DFT results

According to ωB97X-D3(BJ), the addition reaction RuOF4 + HF → Ru(OH)F5 in the gas phase (remark: spin-contaminated) has a Hirshfeld charge on the Ru in the product of 0.93 e.